| Compound | Space group | Case | Method | Remark | Result |
|---|---|---|---|---|---|
| orthorhombic FeTaP (013) surface | Pnma | no spin | r2SCAN | - | surface energy 2.58 J/m2 |
| monoclinic SnIn3 | C2/m | - | RPBE | on (001) | double layer's capacitance in RPBE 20.3 μF/cm²; potential of zero charge in RPBE -1.08 V |
| W54B | P4/mmm | no spin | r2SCAN | - | formation energy 0.04 eV/atom |
| hexagonal Ni2Co3Y (11-20) surface | P6/mmm | - | r2SCAN | - | work function 3.88 eV |
| monoclinic AlFe8Li16B7O32 | C2 | - | HSE06 | - | largest atomic moment 3.80 μB; magnetisation 0.00 T; lead of parallel spins over the best other order -8 meV per magnetic atom |
| Sn4As3 | R-3m | (10-14) surface | r2SCAN | - | surface energy 0.40 J/m2 |
| Hf3ZrO8 | P-4m2 | neutral O vacancy | r2SCAN | - | change of the net moment by a vacancy 0.00 μB |
| orthorhombic SnPtLa3 | Pnma | - | r2SCAN | - | shear modulus 23 GPa; Young's modulus 59 GPa |
| tetragonal Ga2Pd5Y | I4/mmm | - | r2SCAN | - | magnetic moment 0.00 μB/atom |
| La5RhGa2 | Pbam | - | r2SCAN, harmonic | - | lowest optical phonon at Γ (negative if imaginary) by r2SCAN 24 cm⁻¹; highest phonon at Γ without the LO shift by r2SCAN 133 cm⁻¹; lowest phonon among the waves that double the cell (negative if imaginary) by r2SCAN -5 cm⁻¹; top of the phonon spectrum by r2SCAN 136 cm⁻¹ |
| monoclinic Zn2HgTe3 | Cc | - | r2SCAN+rVV10 | - | magnetic moment 0.00 μB/atom |
| monoclinic Sm2C2Te | C2/c | - | HISS | 4f levels left out | calculated band gap by HISS 0.00 eV |